DFT results

Rh2TeO6 (space group P4_2/mnm)
functional: DFT (r2SCAN)
net moment: 0.00 μB/atom

BaCd2O3 (space group Imm2)
functional: DFT (r2SCAN)
shear modulus: 35 GPa
Young's modulus: 94 GPa